Simulation summary

Within SCAN0, normal spinel Mg₂SnO₄ (Fd-3m) is found to have a computed smallest direct gap of 4.816 eV.
Within PET-OMat-S (machine-learned potential), HfMn2Ni9 (P4/mmm) (-1.5% uniaxial strain along [100]) is found to have an energy relative to the unstrained cell of 1.261 meV/atom and a uniaxial stress, positive in tension of -2.237 GPa.
PbMgZn₂Te₄ (P3m1) was studied in HSE12, where its mean electron mass equals 0.69 electron masses.
Within BEEF-vdW, MgGa₂Te₄ (I422) is found to have a reflectance at 589 nm of 42.58 %, a refractive index at 589 nm of 4.161, an extinction coefficient at 589 nm of 1.533, a refractive index at 193 nm of 1.205 and an extinction coefficient at 193 nm of 2.198.